DFT results

* vanadium (V) (space group Pm-3n), (001) surface, slab thickness = 8.9 Å: r2SCAN surface formation energy 2.8 J m⁻² [expt.: V (bcc, Im-3m): mean surface energy 2.5 J/m²]
* Ta8Ni(110) (space group I4/mmm), slab thickness = 13.5 Å: PBEsol surface formation energy 2.8 J m⁻²
* CoAl3(0001) (space group P6_3/mmc), slab thickness = 11.2 Å: r²SCAN+rVV10 surface formation energy 1.9 J m⁻²
* NbAu4(10-11) (space group R-3m), slab thickness = 10.0 Å: r2SCAN surface formation energy 1.1 J m⁻²
* β-bismuth trifluoride(100), slab thickness = 9.8 Å: r²SCAN+D4 surface formation energy 0.6 J m⁻²
* Hf2VZn(110) (space group P4/mmm), slab thickness = 16.2 Å: HSE06 (remark: doubtful: it includes the strain energy of another functional's geometry) surface formation energy 0.5 J m⁻²
* PtCuAl3(11-20) (space group P3m1), slab thickness = 4.2 Å: EAM (force field) surface formation energy 1.1 J m⁻²
* Ti3Co2Al3 (space group P-62m), (10-10) surface, 5.8 Å film: TM (remark: doubtful: it includes the strain energy of another functional's geometry) surface formation energy 2.8 J m⁻²
* RuRhCo(110) (space group I4mm), slab thickness = 9.3 Å: HSE06 (remark: doubtful: it includes the strain energy of another functional's geometry) surface formation energy 2.2 J m⁻²
* Pd4Ni5(110) (space group I4/mmm), slab thickness = 11.0 Å: r2SCAN surface formation energy 1.7 J m⁻²
* Zr5Ru4Cu(110) (space group P4/mmm), slab thickness = 6.8 Å: PBEsol surface formation energy 2.2 J m⁻²
* LaNiSiN(100) (space group P4/nmm), slab thickness = 3.8 Å: BEEF-vdW (remark: doubtful: it includes the strain energy of another functional's geometry) surface formation energy 1.3 J m⁻²
* CrPdP (space group P-62m), (10-10) surface, 21.9 Å film: HISS (remark: doubtful: it includes the strain energy of another functional's geometry) surface formation energy 1.3 J m⁻²
* MnFe4Ni5(101) (space group P4/m), slab thickness = 8.9 Å: PBEsol surface formation energy 3.0 J m⁻²
* NdTeCl(001) (space group P4/nmm), slab thickness = 8.0 Å: PET-OMat-S (machine-learned potential) surface formation energy 0.4 J m⁻²
* PdZn8(110) (space group I4/mmm), slab thickness = 11.5 Å: BEEF-vdW (remark: doubtful: it includes the strain energy of another functional's geometry) surface formation energy 0.9 J m⁻²